Simulation summary

Within DFT-LDA, the α-NiS (112̄0) surface in P6₃/mmc, No. 194 (8.5 Å film) is found to have a WF of 5.06 eV.
Within BLYP, the B₂FeNi (0 1 0) surface in Amm2, No. 38 (7.0 Å film) (remark: doubtful) is found to have a WF of 4.18 eV.
the Al₂Ga (0 0 1) surface in I4/mmm, No. 139 (5.9 Å film) was studied in PBE+D2, where its WF equals 4.33 eV.
Within DFT (PBEsol), an isolated sheet of SSeTi in P3m1, No. 156 (2 layers) (remark: doubtful) is found to have a WF of 5.49 eV.
Within DFT (PBE), the CrSi (0 0 1) surface in P2₁3, No. 198 (4.6 Å film) (remark: doubtful) is found to have a WF of 4.61 eV. In the lab, CrSi (P213) shows a work function of 3.47 eV (298 K).
the GaHg₂Pb₂Pt (112̄0) surface in R3̄m, No. 166 (7.1 Å film) was studied in DFT (PBEsol), where its WF equals 4.09 eV.
A (11-20) film of CdZn (about 9 Å thick, with Mg for the outermost Cd) was studied in DFT (PBE), where its WF equals 3.51 eV.
Within DFT-LDA, the AgCrTe₂ (112̄0) surface in R3m, No. 160 (8.2 Å film) is found to have a WF of 5.02 eV.
Within DFT (PBE), the (100) surface of monoclinic CoGe in C2/m (11.6 Å film) is found to have a WF of 4.45 eV.
Within revPBE, the HfSi₂Zr (1 0 0) surface in P2₁/m, No. 11 (10.6 Å film) is found to have a WF of 3.52 eV.
the NiSSb (0 0 1) surface in P2₁3, No. 198 (8.9 Å film) was studied in r2SCAN meta-GGA, where its WF equals 4.69 eV.
Within DFT (PBE), a (111) thin film of Mg₃Sc (about 8 Å thick, with Pd for the outermost Mg) is found to have a WF of 3.61 eV.
Within DFT (PBEsol), the CCr₂Ga MAX phase (112̄0) surface (5.7 Å film) (remark: doubtful) is found to have a WF of 4.25 eV.
Within DFT (PBEsol), the Mg₅Pb (101̄0) surface in P6̄2m, No. 189 (19.3 Å film) is found to have a WF of 3.49 eV.
The (11-20) surface of CdNiO2 in P3m1 (9.8 Å film) was studied in DFT-LDA, where its WF equals 4.84 eV.
Within WC, a (001) thin film of NbSi₆Ta₂ (about 13 Å thick ({0001} on the underlying hexagonal axes), with Hf for the outermost Ta) is found to have a WF of 3.54 eV.
Within DFT (PBEsol), the GeSiW₂ (112̄0) surface in P6̄m2, No. 187 (7.8 Å film) is found to have a WF of 4.63 eV.
The (11-20) surface of MoSiC2 in P63mc (4.7 Å film) was studied in optB88-vdW, where its WF equals 4.82 eV.
the rhombohedral Sb (112̄0) surface (4.4 Å film) was studied in DFT (PBE) (remark: doubtful: the k-mesh, or the interpolation on it, may be too coarse), where its WF equals 4.34 eV. Experimentally, Sb (rhombohedral, R-3m) has a work function of 4.55 eV.
the CoFe (0 1 0) surface in P2₁/m, No. 11 (9.9 Å film) was studied in DFT (PBEsol), where its WF equals 4.98 eV.
Within DFT (PBEsol), Cl at the S position (Cl_S) (next to 3 Sc) in a sheet of Ge₂S₅Sc₂ (1 in 20) (remark: doubtful) is found to have a WF of 4.72 eV.
Within PW91, the IrScSi₃ (1 0 0) surface in I4mm, No. 107 (4.1 Å film) is found to have a WF of 4.68 eV.
Within DFT (PBE), the As₂Ni (0 0 1) surface in C2/c, No. 15 (10.5 Å film) is found to have a WF of 4.84 eV.
the MoSi₄W (1 1 0) surface in P4/mmm, No. 123 (6.8 Å film) was studied in optB88-vdW, where its WF equals 4.53 eV.
An isolated sheet of MoTe₄W in Pmn2₁, No. 31 (1 layer) was studied in PBE+D3(BJ), where its WF equals 4.42 eV.
the B20 CoSi (0 0 1) surface in P2₁3, No. 198 (17.7 Å film) was studied in rVV10, where its WF equals 4.71 eV. In experiments on CoSi (P213), the work function is 4.87 eV (polycrystal).
Within WC, the C₂NbTi (1 1 0) surface in P4/mmm, No. 123 (11.0 Å film) is found to have a WF of 3.83 eV.
Within DFT-LDA, the CNbV (112̄0) surface in P3m1, No. 156 (4.5 Å film) is found to have a WF of 3.81 eV.
Within PBE+D4, the Ga₂In₂Sr (0 1 0) surface in Imm2, No. 44 (4.9 Å film) is found to have a WF of 3.93 eV.
the InN₅Sc₄ (1 0 0) surface in C2/m, No. 12 (4.6 Å film) was studied in DFT (PBE), where its WF equals 3.26 eV.
the C₄Mg₃Ru (1 0 0) surface in Immm, No. 71 (5.1 Å film) was studied in DFT (PBEsol), where its WF equals 4.09 eV.
Within r2SCAN meta-GGA, the IrPdSi₂ (1 0 0) surface in Pmn2₁, No. 31 (5.2 Å film) is found to have a WF of 4.85 eV.